First-principles data

## ZrCuInBi in P4/nmm, #129
PET-OMat-S (machine-learned potential) results
heat of formation: -0.11 eV atom⁻¹